{"formula": "the reaction 7 [Al(CH3)2Cl]2(g) + ZrF4(g) → ZrAl3(s) + 7 Al(CH3)Cl2(g) + 4 AlF(g) + 21 CH3(g)", "xc": "rev-vdW-DF2", "remark": "this method missed its lab check, putting depositions too far uphill", "electronic energy of reaction [eV]": 52.50, "Δ_rG at 200 °C, p_i = 1 bar for every gas [eV]": 33.06, "Δ_rG at 300 °C, p_i = 1 bar for every gas [eV]": 29.53, "Δ_rG at 400 °C, p_i = 1 bar for every gas [eV]": 26.04}
{"formula": "reaction HfCp2Cl2* + SiI3* → HfCp2Cl* + SiClI3* on Si-terminated HfSi(210) (axes b < c < a)", "xc": "optB88-vdW//rev-vdW-DF2", "remark": "the same calculation in rev-vdW-DF2 missed its lab check; an adsorbate has partly split; only an estimate, as no saddle converged", "activation energy E_a (reference: reactants adsorbed separately) [eV]": 1.63}
{"formula": "MgZnSe2", "sg": "P-4m2", "case": "tungsten substituting for magnesium (WMg), an ordered alloy", "xc": "r²SCAN+rVV10", "remark": "this charge state isn't settled", "tungsten Bader net charge at a total defect charge of +3 [e]": 1.49, "tungsten Bader net charge at a total defect charge of +2 [e]": 1.37, "tungsten Bader net charge at a total defect charge of +1 [e]": 1.19, "tungsten Bader net charge at a total defect charge of 0 [e]": 0.95, "tungsten Bader net charge at a total defect charge of -1 [e]": 0.90}
{"formula": "amorphous WO3", "case": "reaction W-O + HCl → W-Cl + H-O of one molecule with one W-O bond, at one 1.93 Å bond picked as typical, with the attacked W bonded to 6 O, and the leaving O to 2 W at an angle of 109° to the bond", "xc": "rev-vdW-DF2 on r²SCAN+rVV10 geometries", "remark": "barely checked against measurements; a learned potential made the glass; its cells are open ones, with large voids; probably about 0.2 eV too low, to judge by coupled cluster on molecules; the search is unsure in glasses with a metal; the attacked bond doesn't fully break", "energy of the activated complex relative to the free gas and the bare glass [eV]": 0.57, "activation barrier ΔE‡ referenced to the molecule's most stable precursor state at the bond [eV]": 0.98}
{"formula": "O_N at an interfacial N dangling bond with three Ga back-bonds in Si3N4 on the polar faces of Al0.25Ga0.75N", "case": "1.0 Å into the Al0.25Ga0.75N from interface 2, the N face, (000-1), of Al0.25Ga0.75N against Si3N4", "xc": "HISS", "remark": "one site in one model; not checked against measurements", "ΔE_rxn for passivation against O2 and N2 molecules at a mid-gap E_F of Al0.25Ga0.75N (negative exothermic) [eV]": -4.08}
{"formula": "4H-SiC", "sg": "P63mc", "case": "interstitial iridium atom (Ir_i), 4H polytype, charge 0, spin 1/2, about C1 symmetry, nucleus: C with 4 Si at 1.88 to 1.90 Å, 3.01 Å from the atom with the most spin", "xc": "DD-PBE0 on HSE06 geometries", "isotropic ¹³C hyperfine coupling constant [MHz]": 22.2, "¹³C anisotropic hyperfine parameter b (A∥ = a + 2b) [MHz]": 2.64, "Voronoi spin population of the atom [electrons]": 0.028}
{"formula": "splitting of chemisorbed SiI2N(CH3)2 into adsorbed SiIN(CH3)2 and an iodine adatom on Si-terminated Mo5Si3(110)", "xc": "harmonic transition-state theory on RPBE//rev-vdW-DF2", "log10(k_1/s⁻¹), forward step, T = 200 °C": 11.8, "log10(k_1/s⁻¹), forward step, T = 300 °C": 12.0, "log10(k_1/s⁻¹), forward step, T = 400 °C": 12.1, "log10(k_rev/s⁻¹) at 300 °C, per site at unit coverages": 0.5}
{"formula": "O adatom on Rh(110)", "xc": "transition-state theory on RPBE with PBEsol's prefactor", "remark": "the same calculation in r2SCAN+rVV10 missed its lab check on barriers", "adatom hop rate per path along the easy diffusion direction at 25 °C [s⁻¹]": 4.5, "adatom hop rate per path along the easy diffusion direction at 100 °C [s⁻¹]": 1300, "adatom hop rate per path along the easy diffusion direction at 250 °C [s⁻¹]": 850000, "adatom hop rate per path along the easy diffusion direction at 400 °C [s⁻¹]": 3.1e+07}